When Ca2SnS4 (orthorhombic) is measured, the band gap is 2.32 eV. When orthorhombic Ca₂SnS₄ in Pbam, no. 55 is calculated with DFT-LDA, the calculated bandgap energy is 0.69 eV.

We ran HSE03 on the monoclinic Mg₅Pd₆Sn(001) surface in P2/m, no. 10 (d_slab = 6.6 Å) and found that its calculated bandgap energy is 0.00 eV.

We ran GGA-PBEsol on rhombohedral K₂SrCr₂O₈ in R-3m, no. 166 and found that its calculated bandgap energy is 2.79 eV.

We ran HISS on the (11-20) surface of Mn2Fe2Co in R3m (4.8 Å film) and found that its calculated bandgap energy is 0.00 eV.

We ran HSE on the (11-20) surface of Hg3ZnTe4 in R3m (9.1 Å film) and found that its calculated bandgap energy is 1.54 eV.

When IrFe8 in I4/mmm is calculated with PBEsol+DMFT, the calculated bandgap energy is 0.00 eV.

When the (11-20) surface of CsAuF6 in R-3 (8.0 Å film) is calculated with r2SCAN+SOC, the calculated bandgap energy is 2.80 eV.

We ran HSE on the orthorhombic PbFe₂SnO₆(110) surface in Pmn2₁, no. 31 (d_slab = 8.9 Å) (remark: not the ground state; doubtful) and found that its calculated bandgap energy is 0.77 eV.

When a sheet of Ti2SbTe2 in R-3m (1 layer) is calculated with HSE06+D3(BJ), the calculated bandgap energy is 0.00 eV.

When the wurtzite-derived Mg₂SbN₃(100) surface (d_slab = 5.1 Å) is calculated with HSE12, the calculated bandgap energy is 2.80 eV.

We ran HSE on the tetragonal MgTiAu₄(101) surface in P4/mmm, no. 123 (d_slab = 12.7 Å) and found that its calculated bandgap energy is 0.00 eV.

When tetragonal YZrGe in P4/nmm, no. 129 is calculated with vdW-DF-cx, the calculated bandgap energy is 0.00 eV.

When the tetragonal SrAuAs(110) surface in I4₁md, no. 109 (d_slab = 7.7 Å) is calculated with HSE, the calculated bandgap energy is 0.77 eV.

Experimentally, bulk Np (Pnma) has a band gap of 0 eV (a metal, no gap). When the (001) face of orthorhombic Np (neptunium) in Pnma, no. 62 (d_slab = 5.9 Å) is calculated with HSE, the calculated bandgap energy is 0.00 eV.

We ran HSE06+D3(BJ) on a free-standing 2D crystal of monoclinic MoVS₃Se in Pm, no. 6 (N = 2 layers) and found that its calculated bandgap energy is 0.00 eV.

We ran r²SCAN on ZnCd3SSeTe2 in Pm and found that its calculated bandgap energy is 0.96 eV.

We ran HSE on the (110) surface of BeZnS2 in I-42d (3.6 Å film) and found that its calculated bandgap energy is 4.88 eV.

We ran GGA-PBEsol on hexagonal LaNiPt₃Ga₆ in P-6m2, no. 187 and found that its calculated bandgap energy is 0.00 eV.

We ran r2SCAN+D3(BJ)+SOC on the (010) surface of Ge2Si5C in Cm (7.3 Å film) and found that its calculated bandgap energy is 0.47 eV.

When the monoclinic Ta₃V₂C₅(100) surface in C2/m, no. 12 (d_slab = 13.3 Å) is calculated with HSE, the calculated bandgap energy is 0.00 eV.

We ran HSE on the monoclinic Au₄Ag₅In(100) surface in C2/m, no. 12 (d_slab = 7.2 Å) and found that its calculated bandgap energy is 0.00 eV.

When the monoclinic ordered Mg₀.₂₅Zn₀.₇₅S₀.₂₅Se₀.₇₅(010) surface in Cm, no. 8 (d_slab = 6.0 Å) is calculated with DFT-LDA, the calculated bandgap energy is 2.30 eV.

We ran HISS on the orthorhombic RhNi₃Si₂(010) surface in Pmc2₁, no. 26 (d_slab = 6.9 Å) and found that its calculated bandgap energy is 0.00 eV.

When cubic Sr₆HfO₈ in Fm-3m, no. 225 is calculated with DD-RSH-CAM, the calculated bandgap energy is 6.53 eV.

We ran HSE on the cubic NaSrAs(110) surface in F-43m, no. 216 (d_slab = 12.6 Å) and found that its calculated bandgap energy is 1.38 eV.

We ran HSE on rhombohedral La₂PTe in R3m, no. 160 and found that its calculated bandgap energy is 0.00 eV.

We ran HSE on the hexagonal MnCoGe(10-10) surface in P6₃/mmc, no. 194 (d_slab = 3.5 Å) and found that its calculated bandgap energy is 0.00 eV.

We ran HSE on the (110) surface of Ti2TaNbC4 in P4mm (6.6 Å film) and found that its calculated bandgap energy is 0.00 eV.

We ran GGA-PBEsol on monoclinic Co₂Pt₂Ni₃ in Cm, no. 8 and found that its calculated bandgap energy is 0.00 eV.

We ran HISS on the tetragonal YScN₂(001) surface in I4₁/amd, no. 141 (d_slab = 11.6 Å) and found that its calculated bandgap energy is 1.64 eV.

In the lab, AlN (P63mc) shows a band gap of 6.1 eV. We ran LAK on AlN in Fm-3m and found that its calculated bandgap energy is 5.81 eV.

When the rhombohedral SrNiCu₂(11-20) surface in R-3m, no. 166 (d_slab = 6.2 Å) is calculated with HSE, the calculated bandgap energy is 0.00 eV.